(2×1)-reconstructed Si(001) slab with the remaining surface sites capped by H atoms, reaction Si(SiH3)4(g) → Si(SiH3)3* + SiH3* (dissociative adsorption) at the two atoms of one dimer (bare Si and bare Si), simulation box cross-sectional area: 2.36 nm2 by r²SCAN+rVV10 -> change in the slab's outward dipole per supercell on going from the initial surface to the saddle point 0.20 e Å, Δμ (outward, per cell), adsorbed products minus pre-step surface 0.05 e Å